Calculated properties

Hf<sub>33.1</sub>Sr<sub>6.8</sub>O<sub>34.3</sub>N<sub>25.8</sub> glass; r2SCAN (remark: a learned potential made the glass); static k value: 20.139
Zn-Sn-Ga-O glass (cation ratio Zn:Sn:Ga = 51:28:21); r2SCAN (remark: a learned potential made the glass); static k value: 13.089
amorphous Si90Zr10 oxide; r2SCAN (remark: a learned potential made the glass); static k value: 4.419
germanium-arsenic-antimony-selenium glass (26 at.% Ge, 19 at.% As, 14 at.% Sb and 41 at.% Se); r2SCAN (remark: a learned potential made the glass); static k value: 17.939